Computed values

Crystal; System; Functional; Remark; ⁶⁷Zn quadrupole coupling C_Q (eQV_zz/h) [MHz]
amorphous In-Ga-Zn oxide (In:Ga:Zn = 1:1:2); "Zn atom (bonded to 3 O; to 4 O without the defect; 2.26 Å from the defect) at an O vacancy (charge 0; the missing O was bonded to 1 Ga and 3 Zn; nearest metals Ga at 1.4 Å, Zn at 1.7 Å, Zn at 1.7 Å, Zn at 2.3 Å and Zn at 3.3 Å)"; LAK on r²SCAN geometries; "such values missed their lab check; a learned potential made the glass"; 44.6